DFT results

| crystal | space group | case | theory | result |
|---|---|---|---|---|
| MgAl2O4 spinel | Fd-3m | Fe_Al center, on 1 of 16 sublattice sites | DFT-PBEsol | substitution energy 5.3 eV |
| LaAu6 | C2/c | neutral La_Au center (site 2 of 3), 28-atom simulation cell | r2SCAN+SOC | density of states within about 0.4 eV of the Fermi level 0.368 states/eV per atom |